Simulation summary

Calculations on hexagonal ScNbCN (space group P-6m2, hexagonal) (superlattice with a 2 + 2 repeat) with DFT (PBEsol) yield a DOS within ~0.4 eV of E_F of 0.353 states/eV per atom.